Computed values

| Compound | Case | Theory | Remark | Average reaction energy per adsorbate (uncoated surface and gas as reference, negative = favourable) [eV] |
|---|---|---|---|---|
| bare Ta(110) surface | ordered monolayer of the carboxylic acid C8H8O2 (R-COOH → RCOO* + ½ H2, R = benzyl), 5.21 molecules per square nanometre, with 2 in the computational cell | BEEF-vdW on rev-vdW-DF2 geometries | not checked against measurements; a carboxylate has bent over, and binds through its carbon too | -2.38 |
| bare (110) surface of NiAl | ordered monolayer of the carboxylic acid C9H18O2 (R-COOH → RCOO* + ½ H2, R = octyl), 4.33 molecules per square nanometre, with 1 in the computational cell | optB88-vdW on rev-vdW-DF2 geometries | not checked against measurements | -2.55 |
| bare Al(111) surface | ordered monolayer of the phosphonic acid C11H26NO3P (R-PO(OH)2 → RPO3H* + ½ H2, R = 11-aminoundecyl), 4.15 molecules per square nanometre, with 2 in the computational cell | optB88-vdW on rev-vdW-DF2 geometries | not checked against measurements; a thicker slab binds a little more weakly | -4.00 |
| monoclinic HfO<sub>2</sub>(-111), hydroxylated with 2.3 singly coordinated (terminal) OH and 2.3 bridging OH per nm² | ordered monolayer of the silanetriol C4H12O3Si (O-H* + R-Si(OH)3 → O-Si(OH)2R* + H2O, R = butyl), 2.29 molecules per square nanometre, with 1 in the computational cell | optB88-vdW on rev-vdW-DF2 geometries | not checked against measurements; the silanes aren't cross-linked; protons moved, so the layer isn't quite the equation's product; includes a rearrangement of the surface | -1.98 |